Relaxed structures from a DFT study of Hf on Al's site next to interstitial O in Al2O3 (R-3c)

They can include metastable forms and reference structures, such as a clean host or a free molecule. Learned potentials proposed many of the starting structures, and made any amorphous part.

A periodic cell (Al75HfO115, charge -1), relaxed in r2SCAN:
191
Lattice="4.7594 10.9914 -4.332 7.1392 -9.6175 -4.332 -11.8986 -1.3739 -4.332" pbc="T T T"
O -0.726 -1.489 -11.911
O 1.636 0.12 -11.926
O -0.86 1.412 -11.821
Al 0.008 -0.004 -11.048
Al -0.01 -2.745 -10.593
Al 2.383 1.383 -10.582
Al -2.396 1.373 -10.547
O -1.652 -5.381 -9.753
O 0.901 -4.106 -9.755
O 3.099 -2.837 -9.755
O 0.726 -1.258 -9.756
O 3.292 -0.002 -9.753
O 5.464 1.25 -9.752
O -3.832 -4.113 -9.738
O -1.657 -2.851 -9.75
O -4.037 -1.271 -9.742
O 5.484 -1.263 -9.748
O -1.455 0.002 -9.733
O -4.041 1.246 -9.72
O 0.744 1.267 -9.722
O -1.65 2.866 -9.728
O 3.111 2.862 -9.741
O -3.837 4.137 -9.722
O 0.954 4.139 -9.688
O -1.649 5.408 -9.699
Al -4.748 -5.469 -8.861
Al -0.011 -5.487 -8.912
Al -2.386 -1.367 -8.901
Al 2.373 -1.371 -8.912
Al 7.134 -1.377 -8.905
Al 4.747 2.743 -8.909
Al -4.759 2.753 -8.896
Al 0.003 2.755 -8.883
Al -2.379 6.878 -8.891
Al -2.377 -4.105 -8.419
Al 2.375 -4.117 -8.435
Al -4.757 0.01 -8.412
Al -0.004 0.009 -8.41
Al 4.758 -0.003 -8.426
Al 9.522 -0.049 -8.417
Al -2.387 4.131 -8.412
Al 2.379 4.124 -8.402
Al -4.764 8.248 -8.433
Al -4.712 -8.106 -8.305
O -0.939 -9.623 -7.582
O -3.084 -8.341 -7.557
O -0.742 -6.755 -7.585
O -3.258 -5.454 -7.552
O 1.398 -5.455 -7.588
O -5.474 -4.189 -7.568
O -0.741 -4.217 -7.583
O 4.026 -4.214 -7.584
O -3.108 -2.627 -7.574
O 1.655 -2.637 -7.595
O 6.412 -2.629 -7.587
O -5.677 -1.356 -7.572
O -0.912 -1.382 -7.594
O 3.843 -1.375 -7.586
O 8.594 -1.394 -7.579
O -3.106 -0.119 -7.593
O 1.657 -0.12 -7.592
O 6.411 -0.111 -7.589
O -5.507 1.494 -7.593
O -0.735 1.49 -7.566
O 4.024 1.48 -7.588
O 6.194 2.734 -7.578
O -3.299 2.752 -7.57
O 1.461 2.751 -7.571
O -5.505 4.013 -7.593
O -0.734 4.01 -7.561
O 4.025 4.007 -7.57
O -7.872 5.603 -7.581
O -3.112 5.626 -7.579
O 1.648 5.608 -7.56
O -5.685 6.874 -7.593
O -0.92 6.88 -7.565
O -3.117 8.138 -7.585
O 8.798 1.431 -7.549
O -5.352 -6.645 -7.361
O 8.663 3.996 -7.448
Al 2.31 -6.845 -6.797
Al 0.008 -2.748 -6.755
Al -4.772 5.503 -6.756
Al -7.099 -6.868 -6.748
Al -2.369 -6.842 -6.715
Al 4.767 -2.754 -6.742
Al 9.516 -2.761 -6.732
Al -4.759 -2.722 -6.734
Al -7.144 1.375 -6.744
Al -2.395 1.357 -6.677
Al 2.383 1.37 -6.749
Al 7.137 1.363 -6.731
Al -0.011 5.493 -6.725
Al 4.756 5.49 -6.729
Al -2.399 9.615 -6.744
Al 2.337 -9.648 -6.288
Al -0.02 -5.475 -6.261
Al -7.139 -1.366 -6.252
Al -2.38 -1.381 -6.261
Al 2.407 -1.382 -6.273
Al 7.139 -1.377 -6.252
Al 4.757 2.743 -6.253
Al -4.761 2.751 -6.251
Al -2.389 6.868 -6.251
Al 7.149 6.853 -6.256
Al -4.735 -5.453 -6.172
Al 4.826 -5.527 -6.192
Al -9.544 2.744 -6.247
Al -0.005 2.735 -6.243
Al 2.372 6.843 -6.246
O 0.757 -1.519 -5.451
O -1.648 0.075 -5.458
O -3.866 1.344 -5.482
O 0.966 1.345 -5.473
O -4.062 4.299 -5.492
O 2.929 -8.136 -5.435
O 0.87 -6.844 -5.412
O -1.648 -5.596 -5.4
O 3.101 -5.635 -5.432
O 7.888 -5.588 -5.373
O -8.775 -4.018 -5.422
O -4.019 -3.984 -5.384
O 0.741 -4.016 -5.416
O 5.513 -3.934 -5.421
O -1.449 -2.761 -5.424
O -6.217 -2.737 -5.402
O 3.309 -2.747 -5.415
O -8.792 -1.482 -5.408
O -4.031 -1.482 -5.408
O 5.493 -1.458 -5.421
O -6.422 0.114 -5.419
O 3.132 0.101 -5.429
O -8.62 1.363 -5.417
O 5.68 1.374 -5.418
O -6.425 2.641 -5.418
O -1.64 2.63 -5.366
O 3.117 2.63 -5.411
O 0.725 4.223 -5.403
O 5.489 4.231 -5.42
O -1.47 5.493 -5.411
O 3.298 5.479 -5.407
O 0.721 6.75 -5.409
O 5.489 6.752 -5.419
O 3.104 8.298 -5.404
O 0.93 9.618 -5.415
Hf 4.836 -8.137 -4.739
O 5.623 -6.314 -4.744
Al 0.01 -0.055 -4.696
Al -2.368 -4.113 -4.559
Al 2.406 -4.132 -4.586
Al -9.561 -0.002 -4.584
Al -4.743 0.031 -4.597
Al 4.77 0.005 -4.573
Al -2.447 4.132 -4.583
Al 2.376 4.104 -4.564
Al 4.764 8.234 -4.582
Al 2.31 -6.86 -4.075
Al 0.026 -2.79 -4.102
Al -4.761 -2.738 -4.083
Al 4.787 -2.74 -4.098
Al 2.383 1.342 -4.101
Al -7.165 1.366 -4.1
Al -0.013 5.489 -4.081
Al 4.751 5.488 -4.087
Al -2.323 1.47 -3.887
O -3.429 2.95 -3.552
O -0.483 1.105 -3.452
O 3.866 -4.137 -3.259
O 1.679 -2.887 -3.257
O -0.701 -1.338 -3.284
O 1.56 -0.077 -3.263
O -5.533 1.242 -3.265
O 4.033 1.26 -3.252
O 1.648 2.839 -3.255
O 1.639 -5.378 -3.247
O -0.92 -4.14 -3.249
O -3.107 -2.866 -3.245
O -5.496 -1.266 -3.246
O 4.065 -1.271 -3.243
O -3.293 0.002 -3.237
O -0.924 4.135 -3.232
O 3.827 4.117 -3.246
O 1.643 5.375 -3.244
Al -0.036 2.652 -2.502
Al -2.351 -1.408 -2.431
Al 2.43 -1.417 -2.414
O -1.876 2.16 -2.209
Al 0.082 -0.069 -2.037
O 0.948 -1.403 -1.098
O -1.543 -0.267 -1.133
O 0.635 1.496 -1.099
